ZrS2/PdSe2 van der Waals heterostructure | r2SCAN+rVV10 with HSE06 band edges | electron barrier from the lower sheet into the upper -1.19 eV
MgI2/GeS van der Waals heterostructure | r2SCAN+rVV10 with HSE06 band edges | electron barrier from the lower sheet into the upper 0.558 eV
PtSe2 on HfNCl | r2SCAN+rVV10 with HSE06 band edges | electron barrier from the lower sheet into the upper -0.00234 eV
BiBrTe/antimonene van der Waals heterostructure | r2SCAN+rVV10 with HSE06 band edges | electron barrier from the lower sheet into the upper -1.07 eV
PtTeS/GeSe van der Waals heterostructure | r2SCAN+rVV10 with HSE06 band edges (remark: unreliable, as it has next to no gap) | electron barrier from the lower sheet into the upper -1.50 eV
MoSeTe on WS2 | r2SCAN+rVV10 with HSE06 band edges | electron barrier from the lower sheet into the upper 0.353 eV
CdBr2 on MoS2 | r2SCAN+rVV10 with HSE06 band edges | electron barrier from the lower sheet into the upper 0.644 eV
ZrNCl/SnSe van der Waals heterostructure | r2SCAN+rVV10 with HSE06 band edges (remark: unreliable, as it has next to no gap) | electron barrier from the lower sheet into the upper -1.01 eV
PtS2/SnSe2 van der Waals heterostructure | r2SCAN+rVV10 with HSE06 band edges | electron barrier from the lower sheet into the upper 0.805 eV
BiOI/PbI2 van der Waals heterostructure | r2SCAN+rVV10 with HSE06 band edges | electron barrier from the lower sheet into the upper -0.510 eV
PtSe2/antimonene van der Waals heterostructure | r2SCAN+rVV10 with HSE06 band edges | electron barrier from the lower sheet into the upper -0.580 eV
SnSe2/HfSe3 van der Waals heterostructure | r2SCAN+rVV10 with HSE06 band edges | electron barrier from the lower sheet into the upper -0.361 eV